DFT results

[r2SCAN meta-GGA] the Σ5 (210)[001] symmetric tilt grain boundary in bcc Ta (remark: may include another fault beside the boundary; may depend on the cell's size): minimum Ta-Ta distance = 2.63 Å